We ran DFT (r2SCAN) on Ga6PdCe (P4/mmm) and found that its formation energy is -0.55 eV per atom.
When Y6SiP2Te3 (C2/m) is calculated with r2SCAN+rVV10, the formation energy is -1.66 eV per atom.
We ran DFT (r2SCAN) on Al2Pt2La (I4/mmm) and found that its formation energy is -1.21 eV per atom.
We ran DFT (r2SCAN) on RhRuNiTa (Pmmm) and found that its formation energy is -0.41 eV per atom.
When RbKAl2Br8 (R-3) is calculated with r2SCAN+rVV10, the formation energy is -1.57 eV per atom.
We ran r2SCAN+rVV10 on N2H8SnF6 (P-3m1) and found that its formation energy is -1.55 eV per atom.
We ran r2SCAN+rVV10 on C17H15ClCuN2O2 (P-1) and found that its formation energy is -0.16 eV per atom.
When Co6Zr3P5 (Pmmn) is calculated with DFT (r2SCAN), the formation energy is -0.94 eV per atom.